| formula | case | functional | remark | strontium 3d initial-state chemical shift in binding energy, referenced to the perfect lattice and averaged over the 6 atoms in the lower-valued of 2 distinct sets lying 3.4 Å from the centre of the defect [eV] | average initial-state Sr 3d core-level shift (CLS, binding-energy scale) from pristine bulk for 2 atoms in the shell 3.4 Å from the defect center, higher in value of the shell's 2 environments [eV] | ΔEB(Ti 2p) relative to the perfect crystal (initial state, mean of 6 atoms 3.9 Å from the defect centre) [eV] |
|---|---|---|---|---|---|---|
| antiferrodistortive SrTiO3 | cadmium at the titanium position, defect charge of -2 | r²SCAN | such values missed their lab check, which had only other elements | 0.05 | 0.14 | -0.31 |